Computed values

At the r2SCAN level, a Co_Mn center in SnPd₄Mn₂Sb (space group R3̄m) (1/8 substitution) shows a N(E) within ~0.4 eV of EF of 0.409 states/eV per atom, a spin polarisation near the Fermi level of -10.96 %, a total magnetic moment per cell of 33.05 Bohr magnetons and a largest on-site spin moment of 4.319 Bohr magnetons. According to PBEsol, NbAsSe (space group Immm) has a N(E) within ~0.4 eV of EF of 0.668 states/eV per atom. At the HSE06 level, Co₇Ti₄Ge₆ (space group Im3̄m) (remark: doubtful: the average over energy may be far from the value at the Fermi level itself, and can even change the other way) shows a N(E) within ~0.4 eV of EF of 0.636 states/eV per atom. According to HISS, Y₆As₂PTe₃ (space group P1̄) has a N(E) within ~0.4 eV of EF of 0.293 states/eV per atom. At the r²SCAN+SOC level, a S_Te center (4-fold site) in Sc₃Te₄ (space group Pbam) (1/16 substitution) shows a N(E) within ~0.4 eV of EF of 0.388 states/eV per atom. At the HSE06 level, a Pt_P⁰ center (4-fold site) in Pt₇ScCa₂P₃ (space group I4̄m2) (periodic cell with 26 atoms) shows a N(E) within ~0.4 eV of EF of 0.310 states/eV per atom. According to PBEsol, a neutral Zr vacancy in Hf3Zr3PdSb2 (space group P31m) (27-atom cell) has a N(E) within ~0.4 eV of EF of 0.814 states/eV per atom. According to HSE06, CuGePSe (space group R3m) has a N(E) within ~0.4 eV of EF of 0.061 states/eV per atom. According to BEEF-vdW, SnHfTe₂ (space group P4mm) has a N(E) within ~0.4 eV of EF of 0.678 states/eV per atom. According to rev-vdW-DF2, a neutral Zn vacancy (site 2 of 2) in SrPd2Zn (space group C2/m) (36-atom cell) has a N(E) within ~0.4 eV of EF of 0.354 states/eV per atom. According to r2SCAN, TiRh2Al8 (space group Immm) has a N(E) within ~0.4 eV of EF of 0.328 states/eV per atom. At the HSE06 level, a Cu_Ni center (site 3 of 4) in Ni₄Pt₇CoFe₂ (space group P4mm) (25% Cu doping) shows a N(E) within ~0.4 eV of EF of 0.389 states/eV per atom, a spin polarisation near the Fermi level of -41.31 %, a total magnetic moment per cell of 15.05 Bohr magnetons and a largest on-site spin moment of 3.572 Bohr magnetons. At the PBEsol level, a Sr_Ca center in Zn₇PdCa₂ (space group C222) (1/6 substitution) (remark: doubtful) shows a N(E) within ~0.4 eV of EF of 0.401 states/eV per atom. According to HSE06, Cs2Fe4SbP3 (space group Amm2) has a N(E) within ~0.4 eV of EF of 0.520 states/eV per atom. At the LDA+U level, a Gd_Ta center in 2H-tantalum(IV) sulfide (12.5% Gd doping) shows a N(E) within ~0.4 eV of EF of 0.573 states/eV per atom, a spin polarisation near the Fermi level of 2.60 %, a total magnetic moment per cell of 7.031 Bohr magnetons and a largest on-site spin moment of 6.887 Bohr magnetons. At the rev-vdW-DF2 level, an Al_Cu⁰ center in AlCu₂Sc₃ (space group P4/mmm) (periodic cell with 24 atoms) shows a N(E) within ~0.4 eV of EF of 0.765 states/eV per atom. At the r²SCAN+rVV10+SOC level, a Li_Ag center in Sn₂AgLa₅ (space group I4/mmm) (1/4 substitution) shows a N(E) within ~0.4 eV of EF of 0.996 states/eV per atom. At the PBEsol level, VTaSi (space group Pnma) shows a N(E) within ~0.4 eV of EF of 0.447 states/eV per atom, an arithmetic mean of the Voigt and Reuss shear moduli of 126.9 GPa, an E_Hill of 319.7 GPa, a Poisson's ratio νH in the Hill approximation of 0.259, a polycrystalline longitudinal sound velocity of 6.227 km/s and a transverse sound velocity vt of the polycrystalline aggregate of 3.549 km/s. According to PBEsol, a Fe_Al center (site 2 of 2) in D022 niobium trialuminide (1/27 substitution) has a N(E) within ~0.4 eV of EF of 0.308 states/eV per atom, a spin polarisation near the Fermi level of -19.51 %, a total magnetic moment per cell of 3.634 Bohr magnetons and a largest on-site spin moment of 2.507 Bohr magnetons. According to r²SCAN+D3(BJ), a Sc_Ca center (next to 12 Al and 4 Ca) in Al₈YCa₃ (space group P3m1) (1/9 substitution) has a N(E) within ~0.4 eV of EF of 0.496 states/eV per atom. At the r2SCAN level, a La_Sr center (site 3 of 3) in Bi₃Sr₇O₂ (space group I4/mmm) (1/14 substitution) shows a N(E) within ~0.4 eV of EF of 0.469 states/eV per atom. According to r²SCAN+SOC, Sb substituting for Bi in Sc4GeCBi (space group P21/m) (1 in 4) has a N(E) within ~0.4 eV of EF of 0.593 states/eV per atom. At the PBEsol level, Ni₃YSi₂ (space group P6/mmm) shows a N(E) within ~0.4 eV of EF of 0.654 states/eV per atom, an arithmetic mean of the Voigt and Reuss shear moduli of 82.33 GPa, an E_Hill of 212.2 GPa, an elastic stiffness constant C11 of 245.0 GPa, an elastic stiffness constant C12 of 104.3 GPa and an elastic stiffness constant C13 of 123.8 GPa. At the HSE06 level, a neutral Hf vacancy in Hf4NiAl (space group P4/mcc) (24-atom cell) shows a N(E) within ~0.4 eV of EF of 0.714 states/eV per atom. At the PBEsol level, a V_Cu⁰ center in CuLaBaO₄ (space group I4mm) (periodic cell with 35 atoms) shows a N(E) within ~0.4 eV of EF of 0.275 states/eV per atom. At the r2SCAN level, vanadium on the tantalum site (4-fold site) in W₂Ta₂S₇Te (space group P1) (1/4 substitution) shows a N(E) within ~0.4 eV of EF of 0.393 states/eV per atom, a spin polarisation near the Fermi level of -10.03 %, a total magnetic moment per cell of 1.898 Bohr magnetons and a largest on-site spin moment of 1.105 Bohr magnetons. According to AM05, GaAu₃Mg₄ (space group P4/mmm) has a N(E) within ~0.4 eV of EF of 0.280 states/eV per atom. According to mBEEF, Ti2CoPd (space group Cmmm) has a N(E) within ~0.4 eV of EF of 1.116 states/eV per atom. According to r2SCAN, a Zr_Hf center in NiTiHf₂ (space group P4/mmm) (1/16 substitution) has a N(E) within ~0.4 eV of EF of 0.827 states/eV per atom. At the r²SCAN+rVV10 level, a Sn_Te center in 1T-hafnium ditelluride (space group P3̄m1) (1/18 substitution) shows a N(E) within ~0.4 eV of EF of 0.306 states/eV per atom. According to PBEsol, a Zr_Te⁰ center (next to 2 Ti and 1 Zr) in a sheet of TiZr₂Te₆ (periodic cell with 27 atoms) has a N(E) within ~0.4 eV of EF of 0.608 states/eV per atom. At the LDA level, a V_Sb⁰ center in Sc₃Sb₂S (space group P3̄m1) (periodic cell with 24 atoms) shows a N(E) within ~0.4 eV of EF of 0.503 states/eV per atom.